According to MS1, MnCu3Zn4 in P4/mmm (+0.75% biaxial strain in the (100) plane) has a magnetic moment per atom of 0.4 μB per atom.
At the HSE06 hybrid DFT level, FeGe2 in I4/mcm shows a magnetic moment per atom of 0.7 μB per atom.
According to r2SCAN meta-GGA, Fe3As in P63/mmc has a magnetic moment per atom of 2.0 μB per atom.
At the BEEF-vdW level, CoPd2 in Immm (parallel spin alignment) shows a magnetic moment per atom of 0.9 μB per atom.
According to mBEEF, Rb2NaFeBr6 in Fm-3m (remark: not the ground state) has a magnetic moment per atom of 0.5 μB per atom.
At the DFT-LDA level, Co4V2Si3Ge in Amm2 shows a magnetic moment per atom of 0.0 μB per atom.
At the r2SCAN+D3(BJ) level, V2S3Se in P3m1 shows a magnetic moment per atom of 0.3 μB per atom.
According to r2SCAN meta-GGA, CoCu4Al2 in R-3m has a magnetic moment per atom of 0.1 μB per atom.
According to vdW-DF2, La2Mn2O5 in Pbam (+4.5% shear deformation between [001] and [010]) has a magnetic moment per atom of 0.8 μB per atom.
At the DFT (PBEsol) level, CrPt2In in P4/mmm (+1.2% (001) biaxial strain) shows a magnetic moment per atom of 0.0 μB per atom.
At the r2SCAN+D3(BJ) level, TiMo3S2Se4Te2 in P3m1 shows a magnetic moment per atom of 0.1 μB per atom.
At the r2SCAN meta-GGA level, MnPb4 in Fmmm (in the MnSn4 lattice) shows a magnetic moment per atom of 0.0 μB per atom.
According to r2SCAN0, TiNiPb in F-43m (in the TiPtPb lattice) has a magnetic moment per atom of 0.0 μB per atom.
According to rSCAN, Co3Cu in P-6m2 has a magnetic moment per atom of 1.3 μB per atom.
According to DFT (PBEsol), SrCo3 in R-3m has a magnetic moment per atom of 1.0 μB per atom.
At the DFT (PBEsol) level, HgCr2O4 in I41/amd shows a magnetic moment per atom of 0.0 μB per atom.
At the r2SCAN+SOC level, CrIr3 in Pm-3m (+1.5% [111] uniaxial strain) shows a magnetic moment per atom of 0.3 μB per atom.
At the r2SCAN meta-GGA level, VGa12 in Im-3 shows a magnetic moment per atom of 0.1 μB per atom.
At the HISS level, MnAlGe in Pmmn (90° spiral spin structure) shows a magnetic moment per atom of 0.0 μB per atom. In the lab, MnAlGe (Cu2Sb type, P4/nmm) shows a saturation moment per atom of 0.567 μB.
At the DFT (PBEsol) level, Li3CeSb2 in P-3m1 (+1.2% shear deformation between [11-20] and [1-100]) shows a magnetic moment per atom of 0.2 μB per atom.
At the DFT-LDA level, OsHBr2Cl4 in C2/m (-2% (100) biaxial strain) shows a magnetic moment per atom of 0.4 μB per atom.
According to DFT (PBEsol), FePd8Cu2 in C2/m (-2% biaxial strain in the (001) plane) has a magnetic moment per atom of 0.4 μB per atom.
At the DFT (PBEsol) level, VNi2Si2 in I4/mmm shows a magnetic moment per atom of 0.2 μB per atom.
According to DFT-LDA, Ba4IrO6 in R-3c has a magnetic moment per atom of 0.1 μB per atom.
At the SCAN level, ZrNbV2N4 in P4/mmm shows a magnetic moment per atom of 0.5 μB per atom.
According to DFT-LDA, MnGe4S5 in I4 (in the MnGe4Se5 lattice) has a magnetic moment per atom of 0.5 μB per atom.
According to HSE06 hybrid DFT, Fe6PtPdNi2 in P4mm (-4.5% (001) biaxial strain) has a magnetic moment per atom of 2.0 μB per atom.
At the DFT (PBEsol) level, GdCr4C4 in I4/m (remark: doubtful) shows a magnetic moment per atom of 0.7 μB per atom.
According to BEEF-vdW, W3VTe8 in P-6m2 has a magnetic moment per atom of 0.1 μB per atom.
According to DFT-LDA, NaMoTl2F6 in Fm-3m has a magnetic moment per atom of 0.3 μB per atom.
According to DFT (PBEsol), K6Fe2O5 in Cm (-0.8% [001] uniaxial strain) has a magnetic moment per atom of 0.0 μB per atom.
At the PBEsol+SOC level, Ir3Co in C2/m (parallel spin alignment) (remark: doubtful) shows a magnetic moment per atom of 0.3 μB per atom.